Simulation summary

According to r2SCAN+rVV10, the band of the bend of OH bonded to Si (mixed with the Si-O stretch of OH bonded to Si; the higher in wavenumber of 2 such; 2 modes per cell) at the reacting site after the step Zn-O-H* + HfCl4 → Zn-O-HfCl3* + HCl (earlier: ZnMe2 binds at O-H and loses Me as CH4, then H2O replaces the grafted group's Me with OH, releasing CH4) on α-cristobalite SiO2(101) with a single-silanol density of 4.9 nm⁻² (cell area 1.6 nm²) (remark: not checked against measurements; the product may have lower forms) has an out-of-plane IR intensity per cell of 7.1 km/mol.
At the r2SCAN+rVV10 level, the band of the bend of SiH bonded to three Si (4 modes per cell) beside the reacting site before the step AsH3(g) → AsH2* + H* (at two bonded surface atoms (bare Ge and bare Ge)) on otherwise H-passivated (110) surface of Si (cell area 1.3 nm²) (remark: not checked against measurements) shows an out-of-plane IR intensity per cell of 1.8 km/mol.
At the r2SCAN+rVV10 level, the band of the wag of CH2 bonded to O and Ru (one mode per cell) at the reacting site after the step OMe* → H2C=O* + H* (earlier: OMe is adsorbed alone) on bare Ru(0001) (1.0 nm² cell) (remark: not checked against measurements; the product may have lower forms) shows an out-of-plane IR intensity per cell of 0.5 km/mol.
According to PBEsol, the band of the Si-N stretch of NH2 bonded to Si (mixed with the motion of the slab's own bonds; 5 modes per cell) at the reacting site before the step Mo(CO)6 → Mo(CO)5* + CO on β-Si3N4(0001) with 6.0 NH2 and 6.0 NH per nm² (1.5 nm² cell) (remark: not checked against measurements; rough, from few k-points) has an in-plane IR intensity per cell (x + y) of 500 km/mol.